Computed values

Compound; Case; Theory; Remark; Result
clean Si(100)-p(2×2) (buckled dimers) + 13.5 F/nm²; one impact of a neutral 25 eV H atom, normal-incidence trajectory, lateral offset 0.72 Å from F (1.0 Å above top) and 1.81 Å from Si (0.2 Å below top), T = 0 K, evaluated when the force on the projectile is greatest; r2SCAN molecular dynamics; one trajectory, not a mean; "force on the projectile 69.4 eV/Å; distance from the projectile to the nearest Si atom 0.78 Å; kinetic energy of the projectile 9.77 eV"
ML WS2; one impact of a neutral 25 eV H atom, incident along the normal, aimed at a point 0.1 Å from the highest W atom, on a line that passes 1.77 Å from S at the top and 1.80 Å from S at the top, slab at 0 K, at the moment of the greatest force on the projectile; r2SCAN molecular dynamics; one trajectory, not a mean; "force on the projectile 114.4 eV/Å; distance from the projectile to the nearest W atom 0.83 Å; depth of the projectile (below the host's highest atom, negative above it) 0.75 Å; kinetic energy of the projectile 0.72 eV"